First-principles data

DFT-r2SCAN run on interstitial H near the SiO₂/4H-SiC interfaces on both polar faces, 1.2 Å into the amorphous SiO2 from interface 1, the Si face, (0001), of 4H-SiC against SiO2, bonded to 1 C at charge +2, bonded to 1 Si at charge -1 (remark: one site in one model; includes a wider rearrangement of the stack; the same calculation in HSE06 missed its lab check) finished: thermodynamic charge-state transition energy (0/-1) measured from the valence band top of 4H-SiC = 2.34 eV